compound  symmetry  case  method  height of N's acceptor level above the valence-band top [eV]  defect's deepest level, from the nearer band edge [eV]
GeS  P213  N on S's site  r2SCAN+rVV10, against HSE06's band edges  0.37  0.37